DFT results

## unfunctionalized (0001) face of hexagonal La2O3, surface O atom (bonded to 4 La; 0.8 Å below the adsorbate-free surface's top heavy atom) beside intact adsorbed acetic acid, adsorbate coverage of 0.83 per nm²
r²SCAN ΔSCF on r²SCAN+rVV10 geometries results
remark: its lab check passed, but had no case like this; the substrate's O line converged slowly; at best metastable, as a reacted form is lower; a little less sure, as it converged slowly
binding energy offset of the oxygen 1s photoemission peak from the substrate's own peak: -0.09 eV
ΔBE_final(O 1s) vs. substrate peak: 0.16 eV